Within DFT-HSE06, Tl3YF6 (space group Fm-3m) is found to have a computed bandgap of 3.88 eV.
FO<sub>5</sub>Ti<sub>3</sub> (space group P4/mmm) was studied in DFT-PBEsol, where its total magnetic moment per atom equals 0.00 Bohr magnetons per atom.
Br<sub>2</sub>NbS<sub>2</sub> (space group C2/m) was studied in r²SCAN+rVV10, where its DOS effective mass of electrons m<sub>de</sub> equals 1.34 m₀, its m*<sub>e</sub> along the lightest axis equals 0.79 m₀, its electron effective mass in the heaviest direction equals 2.78 m₀, its energy separation to the next conduction band at the CBM equals 0.65 eV, its valence-band DOS effective mass equals 4.85 m₀ and its m<sub>h</sub>* along the lightest direction equals 1.35 m₀.
AsF<sub>15</sub>Sb<sub>4</sub> (space group Ama2) was studied in a switching path (energies and Berry phases in r²SCAN), where its ideal switching field equals 20.6 MV/cm.
Within linear response in PBEsol, Sc2IrAu (space group Fm-3m) is found to have an electron-phonon coupling constant λ of 0.41.
Br<sub>6</sub>Pb<sub>4</sub>S (space group Cm) was studied in r²SCAN+rVV10, where its volumetric mass density equals 6.63 g/cm³, its formation energy ΔE<sub>cp</sub> relative to the most competing phases equals 23 meV/atom and its cohesive energy equals 3.18 eV/atom.
Ag2SO4 (space group Ccce) was studied in r²SCAN+D4, where its minimum VB1–VB2 splitting over states near the VBM equals 0.54 eV, its m<sub>h</sub>* along the lightest direction equals 0.74 m₀, its largest principal effective mass of holes equals 1.39 m₀ and its vertical energy spacing from the valence band edge to the next band below equals 0.68 eV.
Tl2TaNbSe4 (space group P-6m2) was studied in phonons alone in PBEsol, at 300 K, where its electron mean free path at 300 K equals 8.6 nm.
As<sub>4</sub>Ba<sub>2</sub>Cd<sub>2</sub>Mg (space group C2/m) was studied in r²SCAN+rVV10, where its total magnetic moment per atom equals 0.00 Bohr magnetons per atom.
Within DFT-r2SCAN, B<sub>4</sub>LuTi (space group P6/mmm) is found to have a current spin polarization P (majority minus minority) of 0.0 %, an ω<sub>p</sub>,min over all directions of 5.22 eV, a maximum plasma frequency over all directions of 5.71 eV, an electron mean free path–resistivity product λρ_0 of 11.5 10⁻¹⁶ Ω m², a product of bulk resistivity and mean free path along the most favourable axis of 10.9 10⁻¹⁶ Ω m² and a resistivity–mean free path product along the least favorable axis of 12.9 10⁻¹⁶ Ω m².
Within DFT-r2SCAN, cubic rubidium hexafluorotitanate (space group Fm-3m) is found to have an E<sub>form</sub> of -3.52 eV/atom.
Li<sub>2</sub>MgSi (space group R-3m) was studied in DFT-r2SCAN, where its E<sub>form</sub> equals -0.15 eV/atom.